{"formula": "Li₇Fe₁₁O₂₀", "sg": "C2/m", "case": "ion: Li, by: vacancy, directions: 1", "xc": "a search for hops corrected in HSE06 (with a learned potential, which alone relaxed some or all structures)", "V_Li hopping barrier E_mig for the easiest percolating pathway at the HSE06 level [eV]": 0.06}
{"formula": "betaII-Li₂FeSiO₄", "xc": "a search for hops corrected in HSE06 (with a learned potential, which alone relaxed some or all structures)", "V_Li hopping barrier E_mig for the easiest percolating pathway at the HSE06 level [eV]": 0.76}